Within r²SCAN, GaAs grown in a hydrogen ambient (10^−1.5 bar, 1000 °C, anion share 0.7) with Zn at a doping level of 10^20.7 cm⁻³ and given a post-growth anneal at 425 °C is found to have a log10 of the holes per cm³ of 20.70, a log10 of the compensating charge per cm³ of 17.69 and a log10 of the solubility per cm³ of 20.83. Within HSE (33% exact exchange) defect energies in mass action, SnSe:Na (N_Na = 10^19.36 cm⁻³, T_growth = 500 °C, anion share = 1) is found to have a log10 of the holes per cm³ of 19.43, a log10 of the compensating charge per cm³ of 15.2 and a supersaturation of -0.0699 eV.